Task: estimate the PBEsol result for P_Si at the coincidence-site-lattice interface between Si-terminated CoSi<sub>2</sub>(111) and bcc Ta(110) (area per solute 1.22 nm², surface cell ratio 5:8, relative rotation 24.7°, residual Ta strain 0.5% / -1.5%) (remark: not checked against measurements; an idealized interface, with no sites tried inside the Ta).
Answer: energy change on moving the solute from a substitutional site in bulk CoSi<sub>2</sub> to the most stable segregation site -0.56 eV